Computed values

Task: estimate the GGA-PBEsol result for a two-dimensional crystal of monoclinic ordered Hf$_{0.5}$Zr$_{0.5}$SeTe in Pm, #6 (1-layer) (remark: doubtful: it includes the strain energy of another functional's geometry).
Answer: formation energy per atom -1.1 eV/atom

Task: estimate the GGA-PBEsol result for rhombohedral Ge$_{2}$Si$_{3}$C$_{3}$Sn$_{2}$ in R3m, #160.
Answer: formation energy per atom 0.5 eV/atom

Task: estimate the PET-OMat-S (machine-learned potential) result for WMoGe2Si2 in Cm.
Answer: formation energy per atom -0.2 eV/atom

Task: estimate the GGA-PBEsol result for orthorhombic ZnGeN$_{2}$ in Pna2$_{1}$, #33.
Answer: formation energy per atom -0.3 eV/atom

Q: What does revPBE+D3(BJ) give for a two-dimensional crystal of rhombohedral BiSbSe$_{3}$ in R3m, #160 (1-layer) (remark: doubtful: it includes the strain energy of another functional's geometry)?
A: The formation energy per atom is -0.2 eV/atom.

Task: estimate the PBE+D3(BJ) result for a two-dimensional crystal of monoclinic MoReS$_{3}$Se in Pm, #6 (1-layer).
Answer: formation energy per atom -0.5 eV/atom

Q: What does MACE-MPA-0 (machine-learned potential) give for orthorhombic Mg$_{5}$Al$_{3}$ in Amm2, #38?
A: The formation energy per atom is 0.0 eV/atom.

Q: What does PET-OMAD-S (machine-learned potential) give for orthorhombic ordered NbAs$_{0.5}$P$_{0.5}$ in Imm2, #44?
A: The formation energy per atom is -0.9 eV/atom.